Computed values

rhombohedral intermetallic Ta$_{5}$V$_{2}$ in R-3m / DFT (PBEsol) / average volume per atom: 16.4 Å3/atom
orthorhombic C$_{2}$N$_{2}$S$_{3}$ in Pnma, under 6 GPa pressure / GW (G₀W₀@PBEsol) / calculated band gap: 3.79 eV